HfMoCN (space group P3m1); DFT (LDA) (remark: doubtful: it includes the strain energy of another functional's geometry); ΔH_f: -0.98 eV per atom
HfZrSe2Te2 (space group P2/m); rev-vdW-DF2 (remark: doubtful: it includes the strain energy of another functional's geometry); ΔH_f: -1.14 eV per atom
Nb2S3Te (space group Pmn2_1), 2D sheet, 1 layer; PBE+D3(BJ); ΔH_f: -0.88 eV per atom
MgCd5O6 (space group P3m1); MACE-MPA-0 (machine-learned potential); ΔH_f: -1.39 eV per atom
Sb3GaSe3STe2 (space group Cm); SevenNet-0 (machine-learned potential) (remark: doubtful: it includes the strain energy of another functional's geometry); ΔH_f: -0.24 eV per atom
InScZnO4 (space group R3m); DFT (PBEsol); ΔH_f: -2.23 eV per atom
calcium tungstate (CaWO4) (space group I4_1/amd); DFT (r2SCAN); ΔH_f: -2.82 eV per atom [experimental value: CaWO4 (I41/a): formation enthalpy = -1645.2 kJ/mol, or -2.8418 eV/atom (single crystal, 298 K)]
Pt2STe (space group R3m); DFT (LDA); ΔH_f: -0.28 eV per atom
hexagonal Pd2Ge (space group P-62m); PET-OMAD-S (machine-learned potential); ΔH_f: -0.59 eV per atom
GaInO3 (space group R32); DFT (PBEsol); ΔH_f: -1.74 eV per atom
Ca3AsPO8 (space group R3m); DFT (PBEsol); ΔH_f: -2.61 eV per atom
WMoS3Te (space group Pm); r2SCAN+rVV10 (remark: doubtful: it includes the strain energy of another functional's geometry); ΔH_f: -0.78 eV per atom